{"formula": "CsMnScSe3", "sg": "Cmcm", "xc": "r2SCAN+rVV10", "formation energy [eV atom⁻¹]": -1.59}
{"formula": "Rb3PbBi3", "sg": "Cm", "xc": "r²SCAN", "formation energy [eV atom⁻¹]": -0.43}
{"formula": "Cs2CdO2", "sg": "Pbcn", "xc": "r²SCAN", "density ρ [g cm⁻³]": 5.67, "cohesive energy [eV atom⁻¹]": 2.86}
{"formula": "Mg3Fe2O4(OH)4", "sg": "P-3m1", "xc": "HSE06+D3", "calculated E_gap [eV]": 3.29}
{"formula": "La3CrN3", "sg": "P63/m", "xc": "r²SCAN", "density ρ [g cm⁻³]": 6.58, "ΔE vs. competing phases [meV/atom]": 107, "cohesive energy [eV atom⁻¹]": 5.43, "density of states at the Fermi level [per eV per atom]": 0.37}
{"formula": "NaMn3O6", "sg": "C2/m", "xc": "GGA-PBE", "maximum atomic magnetic moment μ_max [μB]": 3.17, "saturation magnetisation μ_0M_s [T]": 0.91}
{"formula": "PaB12", "sg": "Fm-3m", "xc": "GGA-PBEsol", "V/N [Å3/atom]": 8.0}
{"formula": "TaCo2Ni", "sg": "Ama2", "xc": "r²SCAN", "density ρ [g cm⁻³]": 12.39, "cohesive energy [eV atom⁻¹]": 5.70, "density of states at the Fermi level [per eV per atom]": 0.502}
{"formula": "Zn2P2Se6", "sg": "R-3", "xc": "r²SCAN", "r2SCAN electronic dielectric constant": 7.72}
{"formula": "Cs3Fe2Br9", "sg": "P63/mmc", "xc": "r2SCAN+rVV10", "calculated Eg (direct) [eV]": 1.24}
{"formula": "Ba2CrCl6", "sg": "P-1", "xc": "r2SCAN+rVV10", "density ρ [g cm⁻³]": 3.63, "ΔE vs. competing phases [meV/atom]": 65, "cohesive energy [eV atom⁻¹]": 4.22}
{"formula": "BaMgSnS4", "sg": "I-4", "xc": "r2SCAN+rVV10", "formation energy [eV atom⁻¹]": -1.41}
{"formula": "VCo3Be2", "sg": "P-3m1", "xc": "GGA-PBEsol", "V/N [Å3/atom]": 9.5}
{"formula": "Ba(OH)2·H2O", "sg": "Pm", "xc": "r²SCAN", "formation energy [eV atom⁻¹]": -1.59, "experimental value": "Ba(OH)2(H2O) (phase not stated): formation enthalpy = -299 kcal/mol (298 K)"}
{"formula": "NiHf2S4", "sg": "C2/m", "case": "double counting: fixed, kelvin: 600", "xc": "PBEsol+DMFT at 600 K with a fixed double counting, paramagnetic", "PM-state E_gap (DMFT) [eV]": 0.0, "DMFT quasiparticle mass enhancement m*/mb": 2.3, "DMFT Sommerfeld coefficient Cel/T per formula unit [mJ/(mol K²)]": 9.3, "largest long-lived local moment along one axis in paramagnetic DMFT [μB]": 0.4, "largest equal-time local moment along one axis in DMFT [μB]": 1.04}
{"formula": "RbNiCrCl6", "sg": "R3", "xc": "r2SCAN+rVV10", "maximum atomic magnetic moment μ_max [μB]": 2.81, "saturation magnetisation μ_0M_s [T]": 0.28, "FM stabilisation energy against the most favourable competing order [meV per magnetic atom]": 7}